Simulation summary

Q: What does harmonic transition-state theory on RPBE//rev-vdW-DF2 give for the reaction Cu(CF3C(O)CC(CF3)O)(vtms)* → Cu(vtms)* + CF3C(O)CC(CF3)O* on Al/Cu-terminated θ-CuAl2(101) (vtms: vinyltrimethylsilane, SiC5H12) (remark: the saddle has no imaginary mode on a rigid slab)?
A: The log10 of the backward rate constant in s⁻¹ (300 °C, per site at unit coverages) is 10.3.

Q: What does DFT-PBEsol give for the [1-11]-oriented step edge on the (110) face of WSi2 (C11b structure, unreconstructed, one layer high, from the vicinal (4 3 -1) surface with terraces 13.7 Å wide, second lowest-energy edge termination in PBEsol at midway chemical potentials, whose least coordinated atom is Si with 5 neighbours, with 1 more Si atom per period than the crystal and its terraces would have, mean over the Si atoms with 8 neighbours within 3.13 Å)?
A: The outward displacement from the bulk site (normal to the vicinal surface) is 0.01 Å and the mean change in its bond lengths from the bulk is 0.1 %.